crystal & space group & theory & E_f [eV atom⁻¹] \\
\hline
CsAu3S2 & C2 & HSEsol & -0.48 \\
Co2FeO4 (iron cobaltite) & I41/amd & r2SCAN+U & -1.37 \\
EuCuBeSi2 & I-4m2 & r²SCAN & -0.43 \\
MnRhSbO6 & P42nm & r2SCAN+U & -1.54 \\
NiMn2FeSe4 & I-4 & r²SCAN & -0.59 \\
Ca8Au3 & R-3m & r²SCAN & -0.45 \\
NaScTe2 & Pnma & r²SCAN & -1.37 \\
MnHfTaO6 & Fdd2 & PBE & -2.67 \\
YOsCl & P4/nmm & PBE & -0.90 \\
PbBiO4 & P312 & r²SCAN & -0.94 \\
CsMnHfAsS2 & Cmcm & r2SCAN+rVV10 & -1.31 \\
MnCrS2 & P-4m2 & r²SCAN & -0.89 \\